Simulation summary

crystal	symmetry	functional	result
MgCoNi14	Amm2	r²SCAN	states at the Fermi level per eV per atom of its element (Co 3d) 1.13; states at the Fermi level per eV per atom of its element (Ni 3d) 1.07
Fe$_{13}$Ir$_{3}$	#38	r²SCAN	nearest neighbours (Fe–Fe) 2.46 Å; nearest neighbours (Fe–Ir) 2.50 Å
Ni$_{3}$Ir$_{7}$	#12	r²SCAN	magnetisation 0.43 T; spin polarisation at Fermi level -10 %
Cr$_{2}$VTe$_{6}$	#12	r2SCAN+rVV10	electrons per atom (filled shells, Cr 3d) 5.0; band centre from the Fermi level (filled shells, Cr 3d) -1.96 eV; electrons per atom (filled shells, V 3d) 3.8; band centre from the Fermi level (filled shells, V 3d) -1.81 eV; electrons per atom (filled shells, Te 5s) 1.8; band centre from the Fermi level (filled shells, Te 5s) -11.02 eV